MoNb2Ta5C8 [C2/m], scandium substitutional on tantalum (Sc_Ta) (site 1 of 4), substituted fraction x = 1/10 / HISS / density of states within about 0.4 eV of the Fermi energy 0.254 states/eV per atom
Pt2TiTa2Se10 [Cm], two-dimensional structure, 1 ML / r2SCAN+D3(BJ) / ΔEf -0.67 eV atom⁻¹
(11-20) CuCs5Sb2 surface [R-3m], slab thickness = 15.9 Å / HSE06 / calculated band gap 0.67 eV
Zr3Se4Te2 [C2/m], two-dimensional structure, layer count 2 / MS1 / IP 5.09 eV